DFT results

DFT-HSE06 predicts that spinel MgEr₂Se₄ (remark: 4f levels left out) has a calculated band gap of 2.18 eV.

DFT-r2SCAN gives AuBe5-type Ni₅U a largest atom-resolved magnetic moment of 0.81 Bohr magnetons, a net magnetization of 0.02 T, an absolute DOS spin polarization at EF of 68 % and a magnetic energy difference ΔE = E_other − EFM (lowest-energy other order) of 11 meV per magnetic atom.

r2SCANh predicts that Lu7TiTa8O32 [C2] has a ΔEf of -3.50 eV atom⁻¹.

DFT-r2SCAN gives a (0 1 0)-oriented Al₂Zn₃Y₃ surface [Cmcm] (remark: on (010), C next to Y, H to Y and Zn) a r2SCAN activation energy for dissociation of adsorbed CH₄ of 1.10 eV, a r²SCAN barrier height Eb for dissociative chemisorption of gaseous CH₄ of 0.868 eV, a DFT-r2SCAN energy of side-by-side CH₄ dissociation products of -0.38 eV and a transition-state energy ETS for dissociative adsorption of CH₄ (r²SCAN) of 0.87 eV.

DFT-r2SCAN predicts that IrGaSr₂O₆ [C2/m] has a theoretical density of 7.41 g/cm³, an E_hull (compound itself excluded from the hull) of 18 meV atom⁻¹, a cohesive energy per atom of 5.18 eV atom⁻¹ and a total DOS at the Fermi energy of 0.35 per eV per atom.

RPA, on RPBE's structures predicts that a (1 0 0)-oriented pyrite-type palladium diarsenide surface (sites: 1) has an O adsorption energy (RPA) of 1.27 eV, a RPA adsorption energy of CO of -0.15 eV and an adsorption energy difference (O minus CO) in the random phase approximation of 1.42 eV.

r2SCAN+U predicts that wolframite-type magnesium tungstate has a modulus of rigidity of 70 GPa and a modulus of elasticity of 182 GPa.

DFT-PBEsol predicts that Y₄Se₃S₂ [C2/m] has a net spin moment of 0.00 μB per atom.